compound; space group; case; theory; remark; result
CCHCHCHCC(a) → CCCHCHCC(a) + H(a) on NiAl(110)-Al/Ni; -; -; harmonic transition-state theory on RPBE//rev-vdW-DF2; -; "log10(k1/s⁻¹), forward step, T = 200 °C 0.8; log10(k1/s⁻¹), forward step, T = 300 °C 3.0; log10(k1/s⁻¹), forward step, T = 400 °C 4.5; log10 of the site-normalized backward rate constant in s⁻¹ at unit coverages, 300 °C 5.4"
isolated Mg⁰–I⁰ atom pair; -; lowest electronic state located, positive if the negative end points away from I; scalar-relativistic r2SCAN; -; "dipole at 1.1 Å internuclear separation 2.21 D; dipole at 1.2 Å internuclear separation 1.86 D; dipole at 1.3 Å internuclear separation 1.47 D; dipole at 1.4 Å internuclear separation 1.07 D; dipole at 1.5 Å internuclear separation 0.70 D; dipole at 1.6 Å internuclear separation 0.38 D"
HfSiO₄ (hafnium silicate); I4₁/amd; Si-on-Hf antisite defect, charge -1, spin 1/2, about C1 symmetry, nucleus: Hf with 8 O at 2.07 to 2.27 Å, 6.85 Å from the atom with the most spin; PBEsol on HSE06 geometries; -; spin density integrated over the atom's Voronoi cell 0.002 electrons
the gas-phase reaction TaPhF4 → TaF4 + Ph; -; -; r2SCAN-D4//PBE0-D3(BJ); not checked against measurements; bond dissociation enthalpy (BDE) at 298 K 319.1 kJ mol⁻¹
TiAlN2; I41/amd; H migration by the interstitial mechanism, no tunneling, in the fastest direction, within the (001) plane; r2SCAN + harmonic transition-state theory; "not checked against measurements; most of the impurity would be trapped at vacancies, so a measured diffusivity would be lower"; "log10 of the diffusion coefficient in m²/s at 100 °C -10.5; log10 of the diffusion coefficient in m²/s at 400 °C -8.7; log10 of the diffusion coefficient in m²/s at 800 °C -7.9; Arrhenius activation energy Ea of diffusion at 400 °C 0.29 eV; base-10 logarithm of the Arrhenius prefactor for diffusion in m²/s at 400 °C -6.6"
an isolated pair of neutral Ge and Ir atoms; -; lowest electronic state found, head-on collision, by centre-of-mass energy; scalar-relativistic r2SCAN; not checked against measurements; "closest-approach distance at 300 eV 0.900 angstrom; closest-approach distance at 1000 eV 0.670 angstrom; closest-approach distance at 3000 eV 0.4964 angstrom"
H_i defect in amorphous Ga-Zn oxide, cation ratio Ga:Zn = 1:1; -; 162-atom model no. 4; DFT-r2SCAN; "a learned potential made the glass; the activation energy is too high, to judge by measurements"; macroscopic migration barrier, highest saddle on the easiest long-range path minus deepest-site energy, q = +1 1.27 eV
Ba2N; R-3m; r2SCAN structure; LAK; without dispersion, so weakly bound layers or chains may lie too far apart; "resistivity–mean free path product for transport along a, constant-λ approximation 29.1 ×10⁻¹⁶ Ω m²; product of bulk resistivity and electron mean free path for current along c, with constant mean free path 499 ×10⁻¹⁶ Ω m²; ρλ product (constant mean free path, from the direction-averaged conductivity) 42.3 ×10⁻¹⁶ Ω m²"
an adlayer of CH3 on Si-terminated IrSi(011) (axes b < a < c); -; 1.57 nm² cell; RPBE//rev-vdW-DF2; not checked against measurements; mean adsorption energy per adsorbate at 10.2 per nm² (negative values mean binding) -1.48 eV
monoclinic HfO2(010) between W(110) electrodes; -; "Hf atom (bonded to 5 O at 2.01 to 2.20 Å; 2.7 Å into the monoclinic HfO2(010) from the electrode's outer plane) in a stack"; r2SCAN ΔSCF; "atoms' shifts narrowly missed their lab check; one small model of the interface; a final state screened by an electron from the metal, up to 1 eV under the poorly screened one; the oxide's binding energies are probably too high"; Hf 4f XPS binding energy difference (solid vs. Fermi level minus gas-phase HfF₄ vs. vacuum level) -9.09 eV
the gas-phase dissociation ZrCl3Br → ZrCl3 + Br; -; -; PBE0-D3(BJ)//ωB97X-D3(BJ); not checked against measurements; energy required to break the bond at T = 0 K 4.21 eV
gaseous LaO; -; name: lanthanum monoxide; r2SCAN-D4//ωB97X-D3(BJ); not checked against measurements; "VIE 5.35 eV; adiabatic ionization energy (AIE) 5.22 eV; vertical electron affinity (VEA) 0.83 eV"